Crystal & Symmetry & Method & Modulus of rigidity [GPa] & Elastic modulus [GPa] \\
\hline
Ba6YO7 & R-3 & r2SCAN+rVV10 & 42 & 108 \\